First-principles data

BaMgGa3 (Cmcm) / r2SCAN / field gradient Vzz (Ba) 3.80 ×10²¹ V/m² / field gradient's asymmetry (Ba) 0.90 / quadrupole coupling size (Ba) 21.7 MHz / highest NQR line (Ba) 12.2 MHz / field gradient Vzz (Mg) -1.62 ×10²¹ V/m² / field gradient's asymmetry (Mg) 0.65
Ti6FeRu5 (#71) / r2SCAN / field gradient Vzz (Fe) -0.30 ×10²¹ V/m² / field gradient's asymmetry (Fe) 0.71
WCrB2 (#38) / r2SCAN / field gradient Vzz (W) 10.8 ×10²¹ V/m² / field gradient's asymmetry (W) 0.57 / field gradient Vzz (Cr) 0.97 ×10²¹ V/m² / field gradient's asymmetry (Cr) 0.96 / quadrupole coupling size (Cr) 3.53 MHz / highest NQR line (Cr) 2.01 MHz
MgNiRh4In2 (#123) / r2SCAN / field gradient Vzz (Mg) -0.08 ×10²¹ V/m² / field gradient's asymmetry (Mg) 0.00 / quadrupole coupling size (Mg) 0.386 MHz / highest NQR line (Mg) 0.116 MHz / field gradient Vzz (Ni) 2.06 ×10²¹ V/m² / field gradient's asymmetry (Ni) 0.00